Calculated properties

Crystal, Space group, Method, Remark, Result
HfS3, "Cmcm, no. 63", HSE06 with spin–orbit coupling, -, intrinsic carrier density at 900 K 1.9e+15 cm⁻³
AuTe2I, "Pmma, no. 51", r²SCAN with spin–orbit coupling, "The undoped crystal's own electrons and holes change the coefficient by 10 μV/K or more up to 10²⁰ per cm³ at 300 K, up to 10²⁰ at 600 K and up to 10²⁰ at 900 K, and the second set's often at heavier doping and lower temperature too. Those values hang on the overlap, and on giving electrons and holes the same relaxation time. r2SCAN can close a real gap. HSE06 gives these bands no gap", intrinsic carrier density at 300 K 1.2e+20 cm⁻³; intrinsic carrier density at 600 K 1.6e+20 cm⁻³; intrinsic carrier density at 900 K 2.3e+20 cm⁻³
ordered Mg0.25Hg0.75Se, "P-43m, no. 215", HSE06 with spin–orbit coupling, -, intrinsic carrier density at 600 K 2.2e+16 cm⁻³; intrinsic carrier density at 900 K 3.6e+17 cm⁻³
CoP2, "P21/c, no. 14", r²SCAN with spin–orbit coupling, "The undoped crystal's own electrons and holes change the coefficient by 10 μV/K or more up to 10¹⁹ per cm³ at 600 K and up to 10²⁰ at 900 K, and the second set's often at heavier doping and lower temperature too. Those values hang on the gap, and on giving electrons and holes the same relaxation time. r2SCAN usually makes a gap too narrow. HSE06 gives these bands a gap of 0.77 eV", intrinsic carrier density at 300 K 1.5e+15 cm⁻³; intrinsic carrier density at 600 K 1.2e+18 cm⁻³; intrinsic carrier density at 900 K 1.5e+19 cm⁻³
ordered CdSe0.25S0.75, "R3m, no. 160", r²SCAN with spin–orbit coupling, -, intrinsic carrier density at 600 K 3.6e+14 cm⁻³; intrinsic carrier density at 900 K 2.6e+16 cm⁻³
ZnSnP2, "P-4m2, no. 115", r²SCAN with spin–orbit coupling, "The undoped crystal's own electrons and holes change the coefficient by 10 μV/K or more up to 10¹⁸ per cm³ at 900 K, and the second set's often at heavier doping and lower temperature too. Those values hang on the gap, and on giving electrons and holes the same relaxation time. r2SCAN usually makes a gap too narrow. HSE06 gives these bands a gap of 1.27 eV", intrinsic carrier density at 600 K 8.3e+15 cm⁻³; intrinsic carrier density at 900 K 2.8e+17 cm⁻³
Hg2ZnTe3, "Cc, no. 9", r²SCAN with spin–orbit coupling, "The undoped crystal's own electrons and holes change the coefficient by 10 μV/K or more up to 10¹⁹ per cm³ at 300 K, up to 10¹⁹ at 600 K and up to 10²⁰ at 900 K, and the second set's often at heavier doping and lower temperature too. Those values, of which some even have their sign reversed, hang on the gap, and on giving electrons and holes the same relaxation time. r2SCAN usually makes a gap too narrow. HSE06 gives these bands a gap of 0.38 eV", intrinsic carrier density at 300 K 3.1e+17 cm⁻³; intrinsic carrier density at 600 K 1.6e+18 cm⁻³; intrinsic carrier density at 900 K 4.3e+18 cm⁻³
SrAgSF, "P4/nmm, no. 129", r²SCAN with spin–orbit coupling, -, intrinsic carrier density at 900 K 3.3e+15 cm⁻³
Ir3Ge7, Im-3m, HSE06 with spin–orbit coupling, -, intrinsic carrier density at 300 K 1.5e+20 cm⁻³; intrinsic carrier density at 600 K 1.9e+20 cm⁻³; intrinsic carrier density at 900 K 2.6e+20 cm⁻³
PtOF2, Pca21, r²SCAN with spin–orbit coupling, "The undoped crystal's own electrons and holes change the coefficient by 10 μV/K or more up to 10¹⁸ per cm³ at 600 K and up to 10²⁰ at 900 K, and the second set's often at heavier doping and lower temperature too. Those values, of which some even have their sign reversed, hang on the gap, and on giving electrons and holes the same relaxation time. r2SCAN usually makes a gap too narrow. HSE06 gives these bands a gap of 2.24 eV; The holes are so heavy that they may hop rather than move in bands, which the calculation assumes", intrinsic carrier density at 600 K 1.5e+17 cm⁻³; intrinsic carrier density at 900 K 4.5e+18 cm⁻³
BC8 Si, -, HSE06 with spin–orbit coupling, -, intrinsic carrier density at 300 K 1.3e+19 cm⁻³; intrinsic carrier density at 600 K 2.8e+19 cm⁻³; intrinsic carrier density at 900 K 4.9e+19 cm⁻³
anti-Ruddlesden-Popper Ba4Sb2O, I4/mmm, HSE06 with spin–orbit coupling, -, intrinsic carrier density at 600 K 1.9e+15 cm⁻³; intrinsic carrier density at 900 K 8.7e+16 cm⁻³
BiInSe3, "Cmc21, no. 36", HSE06 with spin–orbit coupling, -, intrinsic carrier density at 600 K 4.3e+14 cm⁻³; intrinsic carrier density at 900 K 5e+16 cm⁻³
NdTeCl, "P4/nmm, no. 129", DFT-HSE06, -, intrinsic carrier density at 600 K 2.3e+15 cm⁻³; intrinsic carrier density at 900 K 1.2e+17 cm⁻³
InAlSe2, C2/c, r²SCAN with spin–orbit coupling, "The undoped crystal's own electrons and holes change the coefficient by 10 μV/K or more up to 10¹⁸ per cm³ at 600 K and up to 10¹⁹ at 900 K, and the second set's often at heavier doping and lower temperature too. Those values, of which some even have their sign reversed, hang on the gap, and on giving electrons and holes the same relaxation time. r2SCAN usually makes a gap too narrow. HSE06 gives these bands a gap of 0.56 eV", intrinsic carrier density at 300 K 6.5e+15 cm⁻³; intrinsic carrier density at 600 K 6.7e+17 cm⁻³; intrinsic carrier density at 900 K 4.3e+18 cm⁻³
Ag3PO4, "I-42m, no. 121", r²SCAN with spin–orbit coupling, "The undoped crystal's own electrons and holes change the coefficient by 10 μV/K or more up to 10¹⁹ per cm³ at 600 K and up to 10²⁰ at 900 K, and the second set's often at heavier doping and lower temperature too. Those values, of which some even have their sign reversed, hang on the gap, and on giving electrons and holes the same relaxation time. r2SCAN usually makes a gap too narrow. HSE06 gives these bands a gap of 1.64 eV", intrinsic carrier density at 300 K 9.4e+15 cm⁻³; intrinsic carrier density at 600 K 1.7e+18 cm⁻³; intrinsic carrier density at 900 K 1.3e+19 cm⁻³
AlTi4N3 MAX phase, -, r²SCAN with spin–orbit coupling, "The undoped crystal's own electrons and holes change the coefficient by 10 μV/K or more up to 10²¹ per cm³ at 300 K, up to 10²¹ at 600 K and up to 10²¹ at 900 K, and the second set's often at heavier doping and lower temperature too. Those values, of which some even have their sign reversed, hang on the overlap, and on giving electrons and holes the same relaxation time. r2SCAN can close a real gap. HSE06 gives these bands no gap", intrinsic carrier density at 300 K 4.2e+20 cm⁻³; intrinsic carrier density at 600 K 6.2e+20 cm⁻³; intrinsic carrier density at 900 K 9.4e+20 cm⁻³
PrP, Fm-3m, DFT-HSE06, -, intrinsic carrier density at 300 K 1.6e+20 cm⁻³; intrinsic carrier density at 600 K 1.7e+20 cm⁻³; intrinsic carrier density at 900 K 2e+20 cm⁻³
GeSb2Te4, "R3m, no. 160", r²SCAN with spin–orbit coupling, "The undoped crystal's own electrons and holes change the coefficient by 10 μV/K or more up to 10¹⁹ per cm³ at 300 K, up to 10²⁰ at 600 K and up to 10²⁰ at 900 K, and the second set's often at heavier doping and lower temperature too. Those values hang on the overlap, and on giving electrons and holes the same relaxation time. r2SCAN can close a real gap. HSE06 gives these bands no gap", intrinsic carrier density at 300 K 1.5e+19 cm⁻³; intrinsic carrier density at 600 K 2.9e+19 cm⁻³; intrinsic carrier density at 900 K 6e+19 cm⁻³
ZnInGaTe4, "I-4, no. 82", r²SCAN with spin–orbit coupling, -, intrinsic carrier density at 600 K 2.4e+14 cm⁻³; intrinsic carrier density at 900 K 3.2e+16 cm⁻³
hexagonal-diamond Ge, P63/mmc, r²SCAN with spin–orbit coupling, "The undoped crystal's own electrons and holes change the coefficient by 10 μV/K or more up to 10¹⁹ per cm³ at 300 K, up to 10¹⁹ at 600 K and up to 10²⁰ at 900 K, and the second set's often at heavier doping and lower temperature too. Those values, of which some even have their sign reversed, hang on the gap, and on giving electrons and holes the same relaxation time. r2SCAN can close a real gap. HSE06 gives these bands a gap of 0.29 eV", intrinsic carrier density at 300 K 1.5e+18 cm⁻³; intrinsic carrier density at 600 K 6.3e+18 cm⁻³; intrinsic carrier density at 900 K 1.7e+19 cm⁻³
Zn2TiO4, "Imma, no. 74", r²SCAN with spin–orbit coupling, -, intrinsic carrier density at 900 K 2e+15 cm⁻³
AgSnSeF, "P4/nmm, no. 129", HSE06 with spin–orbit coupling, -, intrinsic carrier density at 900 K 1.8e+16 cm⁻³
Ba3Al2P4, C2/c, r²SCAN with spin–orbit coupling, -, intrinsic carrier density at 900 K 3.1e+16 cm⁻³
Ag5(PO4)F2, Amm2, r²SCAN with spin–orbit coupling, "The undoped crystal's own electrons and holes change the coefficient by 10 μV/K or more up to 10¹⁸ per cm³ at 300 K, up to 10¹⁹ at 600 K and up to 10²⁰ at 900 K, and the second set's often at heavier doping and lower temperature too. Those values, of which some even have their sign reversed, hang on the gap, and on giving electrons and holes the same relaxation time. r2SCAN usually makes a gap too narrow. HSE06 gives these bands a gap of 1.47 eV", intrinsic carrier density at 300 K 4.2e+16 cm⁻³; intrinsic carrier density at 600 K 3.5e+18 cm⁻³; intrinsic carrier density at 900 K 1.9e+19 cm⁻³
Sc4C3, "I-43d, no. 220", HSE06 with spin–orbit coupling, -, intrinsic carrier density at 600 K 2.9e+15 cm⁻³; intrinsic carrier density at 900 K 2e+17 cm⁻³
BaP8, "P-1, no. 2", r²SCAN with spin–orbit coupling, "The undoped crystal's own electrons and holes change the coefficient by 10 μV/K or more up to 10¹⁸ per cm³ at 900 K, and the second set's often at heavier doping and lower temperature too. Those values hang on the gap, and on giving electrons and holes the same relaxation time. r2SCAN usually makes a gap too narrow. HSE06 gives these bands a gap of 1.44 eV", intrinsic carrier density at 600 K 7.1e+15 cm⁻³; intrinsic carrier density at 900 K 4e+17 cm⁻³
MgTiRhAl, "F-43m, no. 216", r²SCAN with spin–orbit coupling, "The undoped crystal's own electrons and holes change the coefficient by 10 μV/K or more up to 10¹⁸ per cm³ at 600 K and up to 10¹⁹ at 900 K, and the second set's often at heavier doping and lower temperature too. Those values hang on the gap, and on giving electrons and holes the same relaxation time. HSE06 gives these bands a gap of 1.11 eV", intrinsic carrier density at 600 K 1.9e+17 cm⁻³; intrinsic carrier density at 900 K 6e+18 cm⁻³
anti-ReO3 Cu3N, -, r²SCAN with spin–orbit coupling, "The undoped crystal's own electrons and holes change the coefficient by 10 μV/K or more up to 10¹⁸ per cm³ at 300 K, up to 10²⁰ at 600 K and up to 10²⁰ at 900 K, and the second set's often at heavier doping and lower temperature too. Those values, of which some even have their sign reversed, hang on the gap, and on giving electrons and holes the same relaxation time. r2SCAN usually makes a gap too narrow. HSE06 gives these bands a gap of 0.76 eV", intrinsic carrier density at 300 K 5.2e+17 cm⁻³; intrinsic carrier density at 600 K 1.1e+19 cm⁻³; intrinsic carrier density at 900 K 4.2e+19 cm⁻³
Cu2ZnGeSe2S2, "Fmm2, no. 42", HSE06 with spin–orbit coupling, -, intrinsic carrier density at 600 K 3.3e+14 cm⁻³; intrinsic carrier density at 900 K 3.3e+16 cm⁻³
B2AsP, "I-42d, no. 122", HSE06 with spin–orbit coupling, -, intrinsic carrier density at 900 K 8.8e+14 cm⁻³
CaLaCuSe2S, "Cmcm, no. 63", HSE06 with spin–orbit coupling, -, intrinsic carrier density at 900 K 1e+15 cm⁻³